{"formula": "chlorine interstitial at the TiSi(111)/Si(001) interface", "case": "incorporated dose: 1.12x10^14 at/cm2", "xc": "DFT-r2SCAN", "remark": "another sort of site lies lower; a lone dopant may differ; an idealized interface; this method failed its lab check", "E(impurity in TiSi) − E(impurity in Si) [eV]": 1.72, "ΔΦBn (doped − undoped) [eV]": -0.01}
{"formula": "Ba₅Nb₄O₁₅ (0001)/AgLaOS (001) interface", "xc": "r2SCAN+rVV10", "work of separation W_sep [J m-2]": 1.15, "shortest nearest-neighbor distance across the interface [angstrom]": 2.29, "dipole potential step across the interface [eV]": -2.40}
{"formula": "ZnTe (110)/CuAlTe₂ (110) stack, fit 2", "xc": "r2SCAN+rVV10", "remark": "this method missed its lab check", "valence band lineup (film measured from the substrate) [eV]": -0.32, "conduction band lineup (film measured from the substrate) [eV]": -0.30}
{"formula": "Im-3m Fe(100) on Fm-3m SrTe(100)", "xc": "r2SCAN+rVV10", "shortest nearest-neighbor distance across the interface [angstrom]": 2.92, "dipole potential step across the interface [eV]": 1.02}
{"formula": "GaSe/BiOI van der Waals heterostructure", "xc": "r2SCAN+rVV10 with HSE06 band edges", "conduction band lineup (top layer measured from the bottom layer) [eV]": 1.441}
{"formula": "Cr₅B₃ (001)/SrBi₂Ta₂O₉ (100) interface", "xc": "r2SCAN+rVV10", "shortest nearest-neighbor distance across the interface [angstrom]": 1.92, "dipole potential step across the interface [eV]": 0.91}
{"formula": "Pn-3m SiC2N4(110) on Pm-3m PbTiO3(110)", "xc": "r2SCAN+rVV10", "work of separation W_sep [J m-2]": 1.31, "shortest nearest-neighbor distance across the interface [angstrom]": 1.60, "dipole potential step across the interface [eV]": 1.26}
{"formula": "Bi₂Al₄O₉ (010)/GaAs (110) stack", "xc": "r2SCAN+rVV10 with HSE06 band edges", "valence band lineup (film measured from the substrate) [eV]": -2.59, "conduction band lineup (film measured from the substrate) [eV]": -0.03}
{"formula": "Ca₂ZnN₂ (001)/MgGeP₂ (001) interface", "xc": "r2SCAN+rVV10", "work of separation W_sep [J m-2]": 1.28, "shortest nearest-neighbor distance across the interface [angstrom]": 1.71, "dipole potential step across the interface [eV]": -2.98}
{"formula": "Cu (100)/ML α-In₂Se₃ (tetrahedral In down) junction", "xc": "r2SCAN+rVV10", "ideal work of separation (unrelaxed) [J m-2]": 0.775, "vertical separation dz at the interface [angstrom]": 2.348, "contact work function [eV]": 4.667, "E_vac(with sheet) − E_vac(without sheet) [eV]": 0.921}
{"formula": "Pnma GdAlO3(100) on Pnma K2SO4(010)", "xc": "r2SCAN+rVV10", "work of separation W_sep [J m-2]": 0.85, "shortest nearest-neighbor distance across the interface [angstrom]": 1.99, "dipole potential step across the interface [eV]": 1.33}
{"formula": "In₀.₅Al₀.₅As₀.₇₅P₀.₂₅/InP heterojunction on a (001) InP substrate", "xc": "HSE06 + SOC", "conduction band lineup (second layer measured from the first layer) [eV]": -0.325, "valence band lineup (first layer measured from the second layer) [eV]": 0.120, "calculated band gap of the first layer [eV]": 1.588, "calculated band gap of the second layer [eV]": 1.384}